DFT results

Calculations on Au₂AgMg₃ (No. 164) with r2SCAN meta-GGA yield a Fermi-level DOS projected onto Ag 4d orbitals (per eV per Ag atom) of 0.025 and a Fermi-level DOS projected onto Au 5d orbitals (per eV per Au atom) of 0.042.

Calculations on Zn₂Au₃Sr₂ (No. 63) with r2SCAN meta-GGA yield a Fermi-level DOS projected onto Sr 4d orbitals (per eV per Sr atom) of 0.46, a Fermi-level DOS projected onto Au 5d orbitals (per eV per Au atom) of 0.049 and a Fermi-level DOS projected onto Zn 3d orbitals (per eV per Zn atom) of 0.005.

Calculations on Y2PtSi (P21/m) with r2SCAN meta-GGA yield a Fermi-level DOS projected onto Y 4d orbitals (per eV per Y atom) of 0.28, a Fermi-level DOS projected onto Pt 5d orbitals (per eV per Pt atom) of 0.080 and a Fermi-level DOS projected onto Si 3p orbitals (per eV per Si atom) of 0.24.

Calculations on ZrPt5As (P4/mmm) with r2SCAN meta-GGA yield a Fermi-level DOS projected onto Zr 4d orbitals (per eV per Zr atom) of 0.19, a Fermi-level DOS projected onto Pt 5d orbitals (per eV per Pt atom) of 0.29, a Fermi-level DOS projected onto As 4s orbitals (per eV per As atom) of 0.090 and a Fermi-level DOS projected onto As 4p orbitals (per eV per As atom) of 0.33.

With r2SCAN meta-GGA, we obtain for Ca4Pt3 (R-3m) a Fermi-level DOS projected onto Ca 3d orbitals (per eV per Ca atom) of 0.27 and a Fermi-level DOS projected onto Pt 5d orbitals (per eV per Pt atom) of 0.091.

With r2SCAN meta-GGA, we obtain for ZnPd₂Ti₄ (No. 166) a Fermi-level DOS projected onto Ti 3d orbitals (per eV per Ti atom) of 0.67, a Fermi-level DOS projected onto Pd 4d orbitals (per eV per Pd atom) of 0.21 and a Fermi-level DOS projected onto Zn 3d orbitals (per eV per Zn atom) of 0.006.

With r2SCAN meta-GGA, we obtain for HfVSi (P4/nmm) a Fermi-level DOS projected onto Hf 5d orbitals (per eV per Hf atom) of 0.37, a Fermi-level DOS projected onto V 3d orbitals (per eV per V atom) of 0.69 and a Fermi-level DOS projected onto Si 3p orbitals (per eV per Si atom) of 0.054.

Calculations on IrRhSe₆ (No. 2) with r2SCAN meta-GGA yield a Fermi-level DOS projected onto Rh 4d orbitals (per eV per Rh atom) of 0.015, a Fermi-level DOS projected onto Ir 5d orbitals (per eV per Ir atom) of 0.023 and a Fermi-level DOS projected onto Se 4p orbitals (per eV per Se atom) of 0.012.

Calculations on In₈As (No. 139) with r2SCAN meta-GGA yield a Fermi-level DOS projected onto In 5s orbitals (per eV per In atom) of 0.11, a Fermi-level DOS projected onto In 5p orbitals (per eV per In atom) of 0.31, a Fermi-level DOS projected onto As 4s orbitals (per eV per As atom) of 0.066 and a Fermi-level DOS projected onto As 4p orbitals (per eV per As atom) of 0.55.

Calculations on Rh₂PtS₄ (No. 227) with r2SCAN meta-GGA yield a Fermi-level DOS projected onto Pt 5d orbitals (per eV per Pt atom) of 0.84, a Fermi-level DOS projected onto Rh 4d orbitals (per eV per Rh atom) of 0.49 and a Fermi-level DOS projected onto S 3p orbitals (per eV per S atom) of 0.41.

With r2SCAN meta-GGA, we obtain for CrWV₂ (No. 71) a Fermi-level DOS projected onto V 3d orbitals (per eV per V atom) of 1.10, a Fermi-level DOS projected onto W 5d orbitals (per eV per W atom) of 0.47 and a Fermi-level DOS projected onto Cr 3d orbitals (per eV per Cr atom) of 0.67.

Calculations on Au₆AgMg (No. 187) with r2SCAN meta-GGA yield a Fermi-level DOS projected onto Ag 4d orbitals (per eV per Ag atom) of 0.045 and a Fermi-level DOS projected onto Au 5d orbitals (per eV per Au atom) of 0.094.

Calculations on CoV₂B₂ (No. 127) with r2SCAN meta-GGA yield a Fermi-level DOS projected onto V 3d orbitals (per eV per V atom) of 0.68, a Fermi-level DOS projected onto Co 3d orbitals (per eV per Co atom) of 0.27 and a Fermi-level DOS projected onto B 2p orbitals (per eV per B atom) of 0.065.

With r2SCAN meta-GGA, we obtain for IrMnZr₂ (No. 123) a Fermi-level DOS projected onto Zr 4d orbitals (per eV per Zr atom) of 0.58, a Fermi-level DOS projected onto Mn 3d orbitals (per eV per Mn atom) of 0.45 and a Fermi-level DOS projected onto Ir 5d orbitals (per eV per Ir atom) of 0.43.

With r2SCAN meta-GGA, we obtain for Ga₉Mn₂Y₃ (No. 71) a Fermi-level DOS projected onto Y 4d orbitals (per eV per Y atom) of 0.38, a Fermi-level DOS projected onto Mn 3d orbitals (per eV per Mn atom) of 0.61, a Fermi-level DOS projected onto Ga 4s orbitals (per eV per Ga atom) of 0.021 and a Fermi-level DOS projected onto Ga 4p orbitals (per eV per Ga atom) of 0.14.

Calculations on Al₄Mn (No. 8) with r2SCAN meta-GGA yield a Fermi-level DOS projected onto Mn 3d orbitals (per eV per Mn atom) of 0.55 and a Fermi-level DOS projected onto Al 3p orbitals (per eV per Al atom) of 0.13.